Calculated properties

BaY2S3 (P-3m1), Ta substituting for Y, 1 in 8; HSE06 hybrid DFT; substitution energy 4.26 eV
MgScSe2 (P-3m1), S_{Se} defect (next to 3 Mg and 3 Sc), 1/18 substitution; r2SCAN meta-GGA; substitution energy -0.39 eV
Zr7As4 (P-1), Bi_{As} defect (site 4 of 4), 1/16 substitution; r2SCAN meta-GGA; substitution energy 2.27 eV
Fe2Te (P-3m1), Ru_{Fe} defect (10-fold site), 1/16 substitution; BEEF-vdW; substitution energy 0.12 eV
chalcopyrite-type ZnSnP2, W_{Sn} defect, 1/8 substitution; r2SCAN+rVV10; substitution energy 1.82 eV
In2AlAs3 (C2221), Si_{As} defect (next to 2 Al and 2 In), 1/12 substitution; PET-OMAD-S (machine-learned potential); substitution energy 1.47 eV
MgCu2SiS2Se2 (Fmm2), In_{Si} defect, 1/4 substitution; DFT-LDA (remark: doubtful: it includes the strain energy of another functional's geometry); substitution energy 0.63 eV
TiMo3 (Fm-3m), Sc_{Ti} defect, 1/8 substitution; DFT (PBEsol); substitution energy 1.05 eV
AuAlS2 (Ibam), Cd substituting for Al, 1 in 8; DFT-LDA (remark: doubtful: it includes the strain energy of another functional's geometry); substitution energy 2.10 eV
Sr2IrAuC (P4/mmm), Ba_{Sr} defect, 1/12 substitution; DFT (PBEsol); substitution energy 0.22 eV
YSc3In2N6 (Pm), Pb substituting for In (site 2 of 2), 1 in 4; r2SCAN+SOC (remark: doubtful: it includes the strain energy of another functional's geometry); substitution energy 3.16 eV
Ga3Al2BAs6 (P3m1), Hg_{Al} defect (site 1 of 2), 1/6 substitution; mBEEF (remark: doubtful: it includes the strain energy of another functional's geometry); substitution energy 2.26 eV
gamma′-Pt3Al, Ga_{Al} defect, 1/8 substitution; MACE-MPA-0 (machine-learned potential); substitution energy 1.01 eV
Si2Se, Bi_{Se} defect in a sheet, 1/16 substitution; SevenNet-0+D3(BJ) (machine-learned potential); substitution energy 1.09 eV
rhombohedral Ni3C, Si_{C} defect, 1/8 substitution; AM05 (remark: doubtful: it includes the strain energy of another functional's geometry); substitution energy 0.77 eV
In3Ga2P2Sb3 (C2), Ni_{Ga} defect, 1/6 substitution; DFT (PBEsol); substitution energy 1.19 eV